Computed values

| compound | space group | system | method | remark | maximum site-projected spin moment [Bohr magnetons] |
|---|---|---|---|---|---|
| K2NaFeO3 | Cmme | - | r2SCAN+rVV10 | - | 3.649 |
| (100)-oriented SrMoNiP2 surface | I-4m2, No. 119 | t_film = 3.9 Å | DFT-PBEsol | doubtful: differences from other cells or methods may come from unequal k-meshes, smearings or other settings | 0.994 |